Simulation summary

MgCdPt$_2$O$_6$ (space group No. 146) by AM05 -> calculated band gap 0.93 eV
KSnS$_3$ (space group No. 2), -1.5% (001) biaxial strain by DFT (r2SCAN) -> calculated band gap 1.73 eV
FrCsAgInCl$_6$ (space group No. 216) by N12-SX -> calculated band gap 2.20 eV
chalcopyrite CuGaTe2 (space group I-42d), +3% uniaxial strain along [100] by HISS+SOC -> calculated band gap 1.48 eV [experimental value: unstrained CuGaTe2 (chalcopyrite, I-42d): band gap = 1.23 eV]